crystal & symmetry & method & result \\
\hline
LaSc₂MgCu₄ intermetallic & R3̄m & DFT-r2SCAN & La 5d contribution to N(E_F) in states per eV per La atom 1.09; La 4f contribution to N(E_F) in states per eV per La atom 0.11; Sc 3d contribution to N(E_F) in states per eV per Sc atom 1.12; Cu 3d contribution to N(E_F) in states per eV per Cu atom 0.083 \\
Au₆SnBi intermetallic & Pmm2 & DFT-r2SCAN & Au 5d contribution to N(E_F) in states per eV per Au atom 0.082; Sn 5s contribution to N(E_F) in states per eV per Sn atom 0.10; Sn 5p contribution to N(E_F) in states per eV per Sn atom 0.38; Bi 6s contribution to N(E_F) in states per eV per Bi atom 0.025; Bi 6p contribution to N(E_F) in states per eV per Bi atom 0.55 \\